Calculated properties

SrPdCl6 in R-3m
functional: DFT (LDA)
computed minimum direct energy gap: 0.580 eV

W in Pm-3n, -1.5% uniaxial strain along [110]
functional: MS1
remark: doubtful
electronic DOS in a window of about ±0.2 eV centered on the Fermi energy: 0.349 states/eV per atom